Q: What does r2SCAN+D4 give for BiAuTe [P3m1, No. 156]?
A: The calculated bandgap is 0.00 eV.

Task: estimate the HSE06 hybrid DFT result for Cs3Ge3As [R3m].
Answer: calculated bandgap 1.81 eV

Q: What does HSE06 hybrid DFT give for BaBeH2F2 [Pnma, No. 62]?
A: The calculated bandgap is 5.45 eV.

Q: What does HSE06 hybrid DFT give for thallium bismuth telluride (TlBiTe2) [R-3m, No. 166]?
A: The calculated bandgap is 0.68 eV.